Computed values

crystal, system, method, remark, net Ru GPC at 100 °C [atoms/nm²]
Ru thermal ALD on Ru(10-15) with Ru(TMM)(CO)3 as precursor and O2 then H2 as co-reactants, "doses: 10 Pa for 2 s then 100 Pa for 10 s then 100 Pa for 10 s, with 5 s purges, tmm: trimethylenemethane", a mean-field microkinetic model on RPBE//rev-vdW-DF2 (worse than guessing on published processes), "this model missed its lab check; every site acts as a step edge in the model; the precursor already loosens a ligand as it lands; the model has no sink for the precursor's carbon, so any that stays limits growth; no growth of Ru; that may be false, as this functional puts deposition too far uphill; not yet steady", 0.026